At the HSEsol level, a 2D slab of AlBiS3 (P3m1) (2 monolayers) shows a computed minimum direct energy gap of 1.468 eV. According to DFT-LDA, a 2D slab of GaIn5Se6 (Cm) (1L) has a computed minimum direct energy gap of 1.506 eV. At the HSE level, a (11-20)-oriented HgCdSSe surface (R3m) (t_film = 6.4 Å) shows a computed minimum direct energy gap of 2.061 eV. According to PBE+D3(BJ), α-Ga2O3 (R-3c) has a computed minimum direct energy gap of 2.599 eV. In the lab, it shows a smallest direct gap of 5.32 eV (corundum).